First-principles data

1. Ta2NbWO8 [C2/m], +2.4% biaxial strain in the (001) plane: DFT-PBE computed band gap E_g 0.00 eV
2. bixbyite indium oxide [Ia-3]: r2SCAN+D4 computed band gap E_g 1.69 eV; vs measured: band gap 2.9 eV (cubic bixbyite, indirect)
3. L10 FePt [P4/mmm]: revTPSS computed band gap E_g 0.00 eV
4. cubic lead titanate, optimization started from an orthorhombic Pmmm cell: DFT (LDA) computed band gap E_g 1.55 eV